Calculated properties

## protonolysis reaction Rh(CH₂CHCH₂)₃(g) + CH₃CH₂OH(g) → Rh(CH₂CHCH₂)₂(CH₃CH₂O)(g) + CH₃CHCH₂(g)
transition-state theory with Eckart tunneling on PW6B95-D3(BJ)//ωB97X-D3(BJ) results
remark: the same calculation in ωB97M-V missed its lab check on rates
log10 of the bimolecular rate constant in cm³/(molecule·s) at 100 °C (high-pressure limit): -23.4
log10 of the bimolecular rate constant in cm³/(molecule·s) at 200 °C (high-pressure limit): -21.7
log10 of the bimolecular rate constant in cm³/(molecule·s) at 300 °C (high-pressure limit): -20.6
log10 of the bimolecular rate constant in cm³/(molecule·s) at 400 °C (high-pressure limit): -19.9

## the gas-phase reaction MoO2(acac)2 + C6H5OH → MoO(OC6H5)(acac)2(OH), second reactant: a molecular model of a phenolic hydroxyl; surface modeled: an oxidised carbon mask, or a resist; acac: acetylacetonate
transition-state theory with Eckart tunneling on PW6B95-D3(BJ)//ωB97X-D3(BJ) results
remark: not checked against measurements
log10 of the bimolecular rate constant in cm³/(molecule·s) at 100 °C (high-pressure limit): -29.0
log10 of the bimolecular rate constant in cm³/(molecule·s) at 200 °C (high-pressure limit): -26.5
log10 of the bimolecular rate constant in cm³/(molecule·s) at 300 °C (high-pressure limit): -24.9
log10 of the bimolecular rate constant in cm³/(molecule·s) at 400 °C (high-pressure limit): -23.7

## the gas-phase protolysis Ta(CH3O)(CH3)2Cl2 + CH3OH → Ta(CH3O)2(CH3)Cl2 + CH4
transition-state theory with Eckart tunneling on r2SCAN-D4//ωB97X-D3(BJ) results
remark: the same calculation in ωB97M-V missed its lab check on rates
log10 of the bimolecular rate constant in cm³/(molecule·s) at 100 °C (high-pressure limit): -16.5
log10 of the bimolecular rate constant in cm³/(molecule·s) at 200 °C (high-pressure limit): -16.2
log10 of the bimolecular rate constant in cm³/(molecule·s) at 300 °C (high-pressure limit): -16.0
log10 of the bimolecular rate constant in cm³/(molecule·s) at 400 °C (high-pressure limit): -15.9

## bimolecular oxidative-addition reaction between Co(CO)₃(g) and CH₃OH(g) producing CoH(CH₃O)(CO)₃(g)
transition-state theory with Eckart tunneling on ωB97M-V//ωB97X-D3(BJ) results
remark: this method missed its lab check on rates; may be far slower at low pressure
log10 of the bimolecular rate constant in cm³/(molecule·s) at 100 °C (high-pressure limit): -27.1
log10 of the bimolecular rate constant in cm³/(molecule·s) at 200 °C (high-pressure limit): -24.3
log10 of the bimolecular rate constant in cm³/(molecule·s) at 300 °C (high-pressure limit): -22.4
log10 of the bimolecular rate constant in cm³/(molecule·s) at 400 °C (high-pressure limit): -21.0

## protonolysis reaction MoCl₃I(g) + HI(g) → MoCl₂I₂(g) + HCl(g)
transition-state theory with Eckart tunneling on PBE0-D3(BJ)//ωB97X-D3(BJ) results
remark: the same calculation in ωB97M-V missed its lab check on rates; part of the path wasn't followed, so the barrier may be higher
log10 of the bimolecular rate constant in cm³/(molecule·s) at 100 °C (high-pressure limit): -18.9
log10 of the bimolecular rate constant in cm³/(molecule·s) at 200 °C (high-pressure limit): -17.7
log10 of the bimolecular rate constant in cm³/(molecule·s) at 300 °C (high-pressure limit): -17.0
log10 of the bimolecular rate constant in cm³/(molecule·s) at 400 °C (high-pressure limit): -16.4

## oxidative addition [Rh(Me-amd)(CO)₂] + H₂O → [RhH(Me-amd)(OH)(CO)₂] in the gas phase, Me-amd: N,N'-dimethylacetamidinate
transition-state theory with Eckart tunneling on r2SCAN-D4//ωB97X-D3(BJ) results
remark: the same calculation in ωB97M-V missed its lab check on rates; may be far slower at low pressure
log10 of the bimolecular rate constant in cm³/(molecule·s) at 100 °C (high-pressure limit): -33.9
log10 of the bimolecular rate constant in cm³/(molecule·s) at 200 °C (high-pressure limit): -29.6
log10 of the bimolecular rate constant in cm³/(molecule·s) at 300 °C (high-pressure limit): -26.8
log10 of the bimolecular rate constant in cm³/(molecule·s) at 400 °C (high-pressure limit): -24.8

## protonolysis reaction SnCl₃F(g) + HF(g) → SnCl₂F₂(g) + HCl(g)
transition-state theory with Eckart tunneling on CCSD(T)//ωB97X-D3(BJ) results
remark: the same calculation in ωB97M-V missed its lab check on rates; its basis overbinds saddles with such heavy atoms, so the barrier is probably too low
log10 of the bimolecular rate constant in cm³/(molecule·s) at 100 °C (high-pressure limit): -22.1
log10 of the bimolecular rate constant in cm³/(molecule·s) at 200 °C (high-pressure limit): -20.2
log10 of the bimolecular rate constant in cm³/(molecule·s) at 300 °C (high-pressure limit): -19.0
log10 of the bimolecular rate constant in cm³/(molecule·s) at 400 °C (high-pressure limit): -18.1

## protonolysis reaction Pt(CH₃O)₂F₄(g) + CH₃OH(g) → Pt(CH₃O)₃F₃(g) + HF(g)
transition-state theory with Eckart tunneling on r2SCAN-D4//ωB97X-D3(BJ) results
remark: the same calculation in ωB97M-V missed its lab check on rates; strong spin-orbit coupling is left out
log10 of the bimolecular rate constant in cm³/(molecule·s) at 100 °C (high-pressure limit): -24.8
log10 of the bimolecular rate constant in cm³/(molecule·s) at 200 °C (high-pressure limit): -22.4
log10 of the bimolecular rate constant in cm³/(molecule·s) at 300 °C (high-pressure limit): -20.8
log10 of the bimolecular rate constant in cm³/(molecule·s) at 400 °C (high-pressure limit): -19.7

## gas-phase ligand exchange SiH3N(CH3)2 + SiH(CH3)3 → SiH4 + Si(CH3)3(N(CH3)2)
transition-state theory with Eckart tunneling on PW6B95-D3(BJ)//ωB97X-D3(BJ) results
remark: not checked against measurements
log10 of the bimolecular rate constant in cm³/(molecule·s) at 100 °C (high-pressure limit): -32.0
log10 of the bimolecular rate constant in cm³/(molecule·s) at 200 °C (high-pressure limit): -28.6
log10 of the bimolecular rate constant in cm³/(molecule·s) at 300 °C (high-pressure limit): -26.4
log10 of the bimolecular rate constant in cm³/(molecule·s) at 400 °C (high-pressure limit): -24.8

## gas-phase ligand-exchange reaction Nb(N(CH₃)₂)5 + BH₃ → NbH(N(CH₃)₂)4 + BH₂N(CH₃)₂
transition-state theory with Eckart tunneling on PW6B95-D3(BJ)//ωB97X-D3(BJ) results
remark: not checked against measurements; in ωB97M-V at 300 °C it's limited by collisions, so only an upper bound; overstated, as the saddle lies below the reactants
log10 of the bimolecular rate constant in cm³/(molecule·s) at 100 °C (high-pressure limit): -9.2
log10 of the bimolecular rate constant in cm³/(molecule·s) at 200 °C (high-pressure limit): -9.2
log10 of the bimolecular rate constant in cm³/(molecule·s) at 300 °C (high-pressure limit): -9.1
log10 of the bimolecular rate constant in cm³/(molecule·s) at 400 °C (high-pressure limit): -9.1

## the gas-phase protolysis Sn(CH3)4 + CH3C(O)OH → Sn(CH3C(O)O)(CH3)3 + CH4
transition-state theory with Eckart tunneling on r2SCAN-D4//ωB97X-D3(BJ) results
remark: the same calculation in ωB97M-V missed its lab check on rates
log10 of the bimolecular rate constant in cm³/(molecule·s) at 100 °C (high-pressure limit): -25.6
log10 of the bimolecular rate constant in cm³/(molecule·s) at 200 °C (high-pressure limit): -23.3
log10 of the bimolecular rate constant in cm³/(molecule·s) at 300 °C (high-pressure limit): -21.7
log10 of the bimolecular rate constant in cm³/(molecule·s) at 400 °C (high-pressure limit): -20.6

## gas-phase protolytic ligand exchange SiH(CH₃)₂(N(CH₃)₂) + H₂ → SiH₂(CH₃)(N(CH₃)₂) + CH₄
transition-state theory with Eckart tunneling on PBE0-D3(BJ)//ωB97X-D3(BJ) results
remark: the same calculation in ωB97M-V missed its lab check on rates
log10 of the bimolecular rate constant in cm³/(molecule·s) at 100 °C (high-pressure limit): -47.2
log10 of the bimolecular rate constant in cm³/(molecule·s) at 200 °C (high-pressure limit): -40.1
log10 of the bimolecular rate constant in cm³/(molecule·s) at 300 °C (high-pressure limit): -35.4
log10 of the bimolecular rate constant in cm³/(molecule·s) at 400 °C (high-pressure limit): -32.0

## homogeneous gas reaction in which MoOCl₄ and In(CH₃)₃ swap ligands to yield MoO(CH₃)Cl₃ and In(CH₃)₂Cl
transition-state theory with Eckart tunneling on r2SCAN-D4//ωB97X-D3(BJ) results
remark: not checked against measurements; part of the path wasn't followed, so the barrier may be higher; overstated, as the saddle lies below the reactants
log10 of the bimolecular rate constant in cm³/(molecule·s) at 100 °C (high-pressure limit): -14.5
log10 of the bimolecular rate constant in cm³/(molecule·s) at 200 °C (high-pressure limit): -14.8
log10 of the bimolecular rate constant in cm³/(molecule·s) at 300 °C (high-pressure limit): -15.0
log10 of the bimolecular rate constant in cm³/(molecule·s) at 400 °C (high-pressure limit): -15.1

## homogeneous gas-phase reaction of the Mo(N(CH₃)₂)4 precursor with Si₂H₆ (silylated product Mo(N(CH₃)₂)3(SiH₃), byproduct SiH₃N(CH₃)₂)
transition-state theory with Eckart tunneling on ωB97M-V//ωB97X-D3(BJ) results
remark: not checked against measurements; needs a change of spin, so may be far slower; another path may be far faster
log10 of the high-pressure rate constant k_∞ (cm³ molecule⁻¹ s⁻¹) on the singlet potential energy surface at T = 100 °C: -26.1
log10 of the high-pressure rate constant k_∞ (cm³ molecule⁻¹ s⁻¹) on the singlet potential energy surface at T = 200 °C: -23.9
log10 of the high-pressure rate constant k_∞ (cm³ molecule⁻¹ s⁻¹) on the singlet potential energy surface at T = 300 °C: -22.4
log10 of the high-pressure rate constant k_∞ (cm³ molecule⁻¹ s⁻¹) on the singlet potential energy surface at T = 400 °C: -21.4

## protonolysis reaction SiF₃I(g) + HI(g) → SiF₂I₂(g) + HF(g)
transition-state theory with Eckart tunneling on CCSD(T)//ωB97X-D3(BJ) results
remark: the same calculation in ωB97M-V missed its lab check on rates; its basis overbinds saddles with such heavy atoms, so the barrier is probably too low
log10 of the bimolecular rate constant in cm³/(molecule·s) at 100 °C (high-pressure limit): -39.7
log10 of the bimolecular rate constant in cm³/(molecule·s) at 200 °C (high-pressure limit): -34.1
log10 of the bimolecular rate constant in cm³/(molecule·s) at 300 °C (high-pressure limit): -30.4
log10 of the bimolecular rate constant in cm³/(molecule·s) at 400 °C (high-pressure limit): -27.8

## gas-phase silylation Hf(N(CH3)2)3Cp + Si2H6 → Hf(N(CH3)2)2(SiH3)Cp + SiH3N(CH3)2
transition-state theory with Eckart tunneling on PBE0-D3(BJ)//ωB97X-D3(BJ) results
remark: not checked against measurements
log10 of the bimolecular rate constant in cm³/(molecule·s) at 100 °C (high-pressure limit): -28.5
log10 of the bimolecular rate constant in cm³/(molecule·s) at 200 °C (high-pressure limit): -26.1
log10 of the bimolecular rate constant in cm³/(molecule·s) at 300 °C (high-pressure limit): -24.5
log10 of the bimolecular rate constant in cm³/(molecule·s) at 400 °C (high-pressure limit): -23.3

## the gas-phase ligand exchange MoF5 + SiH(CH3)3 → MoHF4 + SiF(CH3)3
transition-state theory with Eckart tunneling on ωB97M-V//ωB97X-D3(BJ) (ωB97X-V for some structures) results
remark: not checked against measurements
log10 of the bimolecular rate constant in cm³/(molecule·s) at 100 °C (high-pressure limit): -16.8
log10 of the bimolecular rate constant in cm³/(molecule·s) at 200 °C (high-pressure limit): -16.5
log10 of the bimolecular rate constant in cm³/(molecule·s) at 300 °C (high-pressure limit): -16.2
log10 of the bimolecular rate constant in cm³/(molecule·s) at 400 °C (high-pressure limit): -16.0

## the gas-phase protolysis Ir(EtCp)(CO)2 + HCOOH → Ir(HCOO)(CO)2 + EtCpH, EtCpH: 1-ethylcyclopentadiene
transition-state theory with Eckart tunneling on PBE0-D3(BJ)//ωB97X-D3(BJ) results
remark: the same calculation in ωB97M-V missed its lab check on rates; part of the path wasn't followed, so the barrier may be higher
log10 of the bimolecular rate constant in cm³/(molecule·s) at 100 °C (high-pressure limit): -26.9
log10 of the bimolecular rate constant in cm³/(molecule·s) at 200 °C (high-pressure limit): -24.4
log10 of the bimolecular rate constant in cm³/(molecule·s) at 300 °C (high-pressure limit): -22.8
log10 of the bimolecular rate constant in cm³/(molecule·s) at 400 °C (high-pressure limit): -21.6

## the gas-phase ligand exchange TiCpCl3 + AlH3 → TiHCl3 + AlH2Cp
transition-state theory with Eckart tunneling on r2SCAN-D4//ωB97X-D3(BJ) results
remark: not checked against measurements; in ωB97M-V at 300 °C it's limited by the products' separation, so only an upper bound; one step's saddle wasn't found in DFT
log10 of the bimolecular rate constant in cm³/(molecule·s) at 100 °C (high-pressure limit): -23.1
log10 of the bimolecular rate constant in cm³/(molecule·s) at 200 °C (high-pressure limit): -19.9
log10 of the bimolecular rate constant in cm³/(molecule·s) at 300 °C (high-pressure limit): -17.8
log10 of the bimolecular rate constant in cm³/(molecule·s) at 400 °C (high-pressure limit): -16.7

## the gas-phase ligand exchange Ru(acac)2(CO)2 + Al(CH3)3 → Ru(acac)(CH3)(CO)2 + Al(acac)(CH3)2, acac: acetylacetonate
transition-state theory with Eckart tunneling on r2SCAN-D4//ωB97X-D3(BJ) (ωB97X-V for some structures) results
remark: not checked against measurements
log10 of the bimolecular rate constant in cm³/(molecule·s) at 100 °C (high-pressure limit): -19.8
log10 of the bimolecular rate constant in cm³/(molecule·s) at 200 °C (high-pressure limit): -18.9
log10 of the bimolecular rate constant in cm³/(molecule·s) at 300 °C (high-pressure limit): -18.3
log10 of the bimolecular rate constant in cm³/(molecule·s) at 400 °C (high-pressure limit): -17.8

## gas-phase conversion of BBr₃ to BBr₂SiHCl₂ via silylation by SiH₂Cl₂ with release of HBr
transition-state theory with Eckart tunneling on ωB97M-V//ωB97X-D3(BJ) results
remark: not checked against measurements
log10 of the bimolecular rate constant in cm³/(molecule·s) at 100 °C (high-pressure limit): -36.4
log10 of the bimolecular rate constant in cm³/(molecule·s) at 200 °C (high-pressure limit): -31.8
log10 of the bimolecular rate constant in cm³/(molecule·s) at 300 °C (high-pressure limit): -28.8
log10 of the bimolecular rate constant in cm³/(molecule·s) at 400 °C (high-pressure limit): -26.7

## gas-phase conversion of SiH₃N(CH₃)₂ to CH₃N(CH₃)SiH₂SiCl₃ via silylation by Si₂Cl₆ with release of SiHCl₃
transition-state theory with Eckart tunneling on ωB97M-V//ωB97X-D3(BJ) results
remark: not checked against measurements
log10 of the bimolecular rate constant in cm³/(molecule·s) at 100 °C (high-pressure limit): -44.3
log10 of the bimolecular rate constant in cm³/(molecule·s) at 200 °C (high-pressure limit): -38.3
log10 of the bimolecular rate constant in cm³/(molecule·s) at 300 °C (high-pressure limit): -34.3
log10 of the bimolecular rate constant in cm³/(molecule·s) at 400 °C (high-pressure limit): -31.5

## gas-phase reaction Sc(N(CH₃)₂)3 + CH₃ → Sc(CH₃NCH₂)(N(CH₃)₂)2 + CH₄
transition-state theory with Eckart tunneling on PBE0-D3(BJ)//ωB97X-D3(BJ) results
remark: not checked against measurements
log10 of the bimolecular rate constant in cm³/(molecule·s) at 100 °C (high-pressure limit): -11.8
log10 of the bimolecular rate constant in cm³/(molecule·s) at 200 °C (high-pressure limit): -12.0
log10 of the bimolecular rate constant in cm³/(molecule·s) at 300 °C (high-pressure limit): -12.2
log10 of the bimolecular rate constant in cm³/(molecule·s) at 400 °C (high-pressure limit): -12.3

## gas-phase ligand exchange Al(CH3)2Cl + Si(CH3)3(N(CH3)2) → Al(N(CH3)2)(CH3)2 + SiCl(CH3)3
transition-state theory with Eckart tunneling on PW6B95-D3(BJ)//ωB97X-D3(BJ) results
remark: not checked against measurements
log10 of the bimolecular rate constant in cm³/(molecule·s) at 100 °C (high-pressure limit): -21.4
log10 of the bimolecular rate constant in cm³/(molecule·s) at 200 °C (high-pressure limit): -20.4
log10 of the bimolecular rate constant in cm³/(molecule·s) at 300 °C (high-pressure limit): -19.8
log10 of the bimolecular rate constant in cm³/(molecule·s) at 400 °C (high-pressure limit): -19.3